Sc2Mn2O7 (space group Fd-3m), Y substituting for Sc, 1 in 8 by DFT-r2SCAN -> energy of substitution -0.4 eV
Ga1 Ge1 Mn6 (space group Amm2) by optB88-vdW -> density of states N(E) averaged over approximately E$_F$ ± 0.4 eV 1.219 states/eV per atom, electron spin polarization in an energy window around E$_F$ 31.42 %, largest atomic spin magnetic moment 1.568 μB
B4 Ir3 Rh3 Sc2 (space group P2/m), Pt$_{Ir}$ center (site 1 of 2), 1 of 6 replaced by DFT (LDA) -> density of states N(E) averaged over approximately E$_F$ ± 0.4 eV 0.413 states/eV per atom
hexagonal trinickel nitride, Pt$_{Ni}$ center, 1 of 18 replaced by r2SCAN-L (remark: doubtful: it includes the strain energy of another functional's geometry) -> energy of substitution 0.9 eV
Pt1 Ru1 (space group P4/nmm), Al$_{Pt}$ center, 1 of 16 replaced by r2SCAN+rVV10 -> energy of substitution -1.6 eV
Au1 Ba1 Cu1 (space group P$\bar{6}$m2), Li$_{Au}$ center, 1 of 8 replaced by DFT-HSE06 -> density of states N(E) averaged over approximately E$_F$ ± 0.4 eV 0.351 states/eV per atom
(11$\bar{2}$0)-oriented Au1 Ba2 Ca1 surface (space group R3m), 8.9 Å thick by HISS -> vacuum work function 2.4 eV
Sc2IrAl (space group P4/mmm) by SCAN+rVV10 -> density of states N(E) averaged over approximately E$_F$ ± 0.4 eV 0.438 states/eV per atom
(10$\bar{1}$1)-oriented Co2 Pd3 surface (space group R$\bar{3}$m), 4.6 Å thick by DFT-PBEsol -> density of states N(E) averaged over approximately E$_F$ ± 0.2 eV 1.403 states/eV per atom, electron spin polarization in an energy window around E$_F$ -37.57 %, largest atomic spin magnetic moment 1.922 μB
Ga1 In1 N3 Sc1 (space group C2/m), neutral V$_{Sc}$ center, 24 atoms per supercell, pure elements as reference by DFT-PBEsol (remark: doubtful) -> formation energy E$_f$ 8.7 eV
Ag1 Al2 V1 (space group P4/mmm) by DFT-PBEsol -> calculated energy band gap 0.0 eV
Cd1 K2 O4 Pb1 (space group P2/m) by DFT-r2SCAN -> G$_H$ 42.24 GPa, Young's modulus (Voigt–Reuss–Hill average) 108.7 GPa, Poisson's ratio (Hill) 0.287, longitudinal sound speed in the polycrystalline material 4.783 km/s, polycrystalline transverse sound velocity 2.613 km/s, Θ$_D$ (elastic) 348.0 K
(101)-oriented Ir1 Ni1 Sn4 surface (space group P4/mmm), 7.2 Å thick by DFT-HSE06 -> vacuum work function 4.3 eV
P3 Sb1 Sn2 Zn2 (space group C2), Li$_{Zn}$ center, with 25% lithium by DFT-HSE06 -> calculated maximum bandgap in the neighbourhood of the Fermi energy 0.976 eV, calculated HOMO-LUMO energy gap ΔE$_{HL}$ 0.000 eV
TaNiP (space group Pnma), (010) surface, 7.1 Å film by DFT-r2SCAN -> surface energy γ 2.3 J/m²
Bi1 Ga1 Sn1 Te1 (space group R3m), neutral Bi$_{Ga}$ center, supercell size: 28 atoms by r2SCAN+D3(BJ) -> mean radial displacement of the defect's first coordination shell (positive outward) 0.329 angstrom, largest atomic shift in the host crystal 0.536 angstrom